With rev-vdW-DF2, we obtain for interstitial N at the coincidence interface of NiAl(110) with two sheets of graphene (one solute atom per 1.04 nm², matched at 9:20 surface cells, rotated by 30°, graphene strained by 0.8% and -1.2%) (remark: the same calculation in r2SCAN missed its lab check; an idealized interface, with no sites tried inside the graphene) a Rice-Wang strengthening energy per solute atom (negative if embrittling) with the solute on the graphene fracture surface of 4.62 eV.
With transition-state theory on RPBE with PBEsol's prefactor, we obtain for a rhodium adatom on molybdenum (100) (remark: the same calculation in r2SCAN+rVV10 missed its lab check on barriers) a hopping rate per path in the second easiest direction at 25 °C of 0.032 s⁻¹, a hopping rate per path in the second easiest direction at 100 °C of 20 s⁻¹, a hopping rate per path in the second easiest direction at 250 °C of 29000 s⁻¹ and a hopping rate per path in the second easiest direction at 400 °C of 1.7e+06 s⁻¹.
Calculations on O migration by the interstitial mechanism in Co (P63/mmc) (ferromagnetic, in the slowest direction, nearly isotropic) with PBEsol + harmonic transition-state theory on rescaled RPBE geometries and vibrations (remark: the same calculation in RPBE missed its lab check on diffusivities) yield a log10 of the diffusion coefficient in m²/s at 100 °C of -20.1, a log10 of the diffusion coefficient in m²/s at 400 °C of -14.0, a log10 of the diffusion coefficient in m²/s at 800 °C of -11.3, a diffusion activation energy Q (from the slope of the Arrhenius plot at 400 °C) of 1.00 eV and a common logarithm of the diffusion frequency factor D₀ in m²/s at 400 °C of -6.5.
With hybrid DFT (HSE06), we obtain for near-interface V_O, SiO2 on Si-strained Si0.75Ge0.25(001) (0.7 Å from interface 2 in a-SiO2, coordinated by 2 Si) (remark: one site in one model) a net spin magnetic moment in charge state +1 of 1 μ_B, a closest Si–Si distance across the vacancy at charge +1 of 4.29 angstrom and a largest atomic Hirshfeld spin population, on Si, charge state +1 of 0.57 μ_B.
Calculations on SiCl adsorbed on Ru/Si-terminated CsCl-type RuSi(110) with RPBE//rev-vdW-DF2 (remark: the same calculation in rev-vdW-DF2 missed its lab check) yield a formation energy relative to SiH4(g), HCl(g) and H2(g) of -1.06 eV.
Calculations on the reaction Ni(Cp)* + H* → Ni* + CpH* on Al/Ni-terminated NiAl(110) with RPBE//rev-vdW-DF2 (remark: this method puts whole depositions too far uphill) yield a surface reaction energy ΔE, each adsorbate in its own cell of 1.89 eV.
With vdW-DF2, we obtain for N,N'-dimethylacetamidine adsorbed on bare Cu(111) (undissociated, 1.14 molecules/nm²) a closest bonding distance of adsorbate N to surface Cu of 2.17 angstrom.
With LC-ωPBE-D3(BJ)/SMD//B3LYP-D4, we obtain for the Si(NH2)3-N(SiH3)2 + H2SO4 reaction in water (Si–N bond breaking, silicon nitride cluster model) (with 3 extra waters treated explicitly, 1 mol L⁻¹ preassembled etchant, via an associative path other than the lowest path identified) (remark: this method missed its lab check; ωB97M-V's Si-N barriers are far below those from measured etch rates) a Δ‡G at 25 °C (greatest increase from the reactants or any preceding local minimum) of 78.9 kJ mol⁻¹.
With DFT (r2SCAN), we obtain for an O atom (bonded to 3 Ga; 2.59 Å from the defect) at interstitial H (charge -1; as H on metal; nearest metals Ga at 1.6 Å, Ga at 2.5 Å, Ga at 2.6 Å, Ga at 2.8 Å and Ga at 3.7 Å) in amorphous form of Ga2O3 (remark: not checked against measurements; a learned potential made the glass; usually not the lowest form at this charge; includes a lasting rearrangement of the glass; without the cell's charged background, about 0.2 eV higher per unit of positive charge; with the core hole its sign may differ) an O 1s XPS binding energy shift (initial-state approximation) referenced to the mean of all O sites in the defect-free film of -0.19 eV and an O 1s binding energy shift in the initial-state approximation, relative to the same atom without the defect of -0.43 eV.
With harmonic transition-state theory on r²SCAN+rVV10//rev-vdW-DF2, we obtain for Al/Ir-terminated IrAl(110): AlH2(N(CH3)2)* -> AlH(N(CH3)2)* + H* (remark: the same calculation in rev-vdW-DF2 missed its lab check on barriers; a bond is so stretched that an adsorbate may be little more than its pieces) a base-10 logarithm of the forward reaction rate constant in s⁻¹ at 200 °C of 12.2, a base-10 logarithm of the forward reaction rate constant in s⁻¹ at 300 °C of 12.4, a base-10 logarithm of the forward reaction rate constant in s⁻¹ at 400 °C of 12.6 and a log₁₀(k_−1/s⁻¹), reverse step, per site with θ = 1 for each reacting adsorbate, T = 300 °C of 10.1.
Calculations on trimethylgallium adsorbed on clean In0.5Ga0.5As(110) (undissociated, 0.69 molecules/nm²) with r²SCAN+rVV10 (remark: this method missed its lab check; the alloy is an ordered stand-in; at best metastable, as a reacted form is lower in r2SCAN+rVV10) yield an adsorption energy E_ads (negative = exothermic) of -1.06 eV.
With r²SCAN on r²SCAN+rVV10 geometries, we obtain for a Hf atom (in C11H13Hf; bonded to 11 C, and to O of the surface) of the adsorbed product of the step O-H* + HfCp2Me2 → O-Hf(C5H5)2Me* + CH4 on hydroxylated monoclinic HfO2(-111) surface (2.3 terminal OH/nm², 2.3 bridging OH/nm²) (surface coverage 0.76 nm⁻²) (remark: the product may have lower forms) an initial-state Bader charge of Hf (no core hole) of 2.22 e, a Bader charge on Hf in the core-hole state, including the charge of the hole of 2.14 e and an adsorbate Bader electron gain in the core-hole state (overstates charge transfer) of 0.25.
With HISS, we obtain for a single water molecule incorporated molecularly or as two hydroxyl groups in amorphous indium gallium zinc oxide (In:Ga:Zn = 2:1:3) (remark: a learned potential made the glass; not checked against measurements, and a related check on crystals missed) a standard deviation over sites beside voids of the energy as two hydroxyls less that as the whole molecule of 0.65 eV.
With r²SCAN-D4//ωB97X-D3(BJ), we obtain for the gas-phase ligand exchange Al(CH3CH(CH3)O)(CH3)2 + SiH2Cl2 → Al(CH3)2Cl + SiH2ClOCH(CH3)2 (remark: not checked against measurements) a ΔH of reaction at 298 K of -44.0 kJ mol⁻¹.
With r²SCAN+rVV10, we obtain for monoclinic HfO2, space group P21/c, doped with gadolinium (12.5% of cation sites) and containing 3.12% compensating oxygen vacancies (coherent with the (111) plane of the polar phase at +2% biaxial strain, in its own most stable orientation, one SQS supercell (Hf28Gd4O62)) a Q_Bader(Gd), mean of 2.20 e, a Q_Bader(Hf), mean of 2.71 e and a Q_Bader(O), mean of -1.37 e.
Calculations on the reaction HfCl3(NH3)(g) + e⁻ → HfCl3⁺(g) + NH3(g) + 2e⁻ with PBE0-D3(BJ)//ωB97X-D3(BJ) (remark: not checked against measurements) yield a thermochemical reaction threshold ΔE(0 K) of 8.76 eV.